r²SCAN+rVV10 gives a surface O atom (bonded to H and Si, and to In of the adsorbate; level with the adsorbate-free surface's top heavy atom) beside the adsorbed product of the step O-InMe2* + O3 → O-InMe(OOOMe)* (earlier: InMe3 binds at O-H and loses Me as CH4) on α-cristobalite SiO2 (101) with silanol number αOH = 4.9 nm⁻² (single silanols) (surface coverage 0.61 nm⁻²) (remark: the product may have lower forms) an oxygen–hydrogen bond length of 0.97 angstrom, an oxygen–silicon bond length of 1.66 angstrom and an interatomic distance of the O-In bond (substrate to adsorbate) of 2.40 angstrom.